Simulation summary

unterminated amorphous Al2O3, one impact of a neutral 50 eV Ar atom, incident along the normal, aimed at a point 0.1 Å from the highest Al atom, on a line that passes 0.10 Å from Al 0.5 Å below the top and 1.69 Å from O at the top, slab at 0 K, at the moment of the greatest force on the projectile by r2SCAN molecular dynamics (remark: one trajectory, not a mean; a learned potential made the glass) -> instantaneous force on the projectile 93.8 eV/Å, internuclear distance between the projectile and the closest Al atom 1.33 Å, projectile depth coordinate measured from the host's highest atom (positive into the solid) -0.65 Å, kinetic energy of the projectile 13.12 eV
rearranged a-Si3N4 slab with NH2 and NH species, one impact of a neutral 35 eV Ar atom, perpendicular impact, aimed 1.12 Å laterally from a N atom 4.2 Å beneath the top and 0.41 Å from a Si atom 5.2 Å beneath the top, 0 K slab, at the instant of greatest force on the projectile by r2SCAN molecular dynamics (remark: one trajectory, not a mean; a learned potential made the glass) -> instantaneous force on the projectile 27.4 eV/Å, internuclear distance between the projectile and the closest Si atom 1.63 Å, projectile depth coordinate measured from the host's highest atom (positive into the solid) 3.89 Å, kinetic energy of the projectile 11.37 eV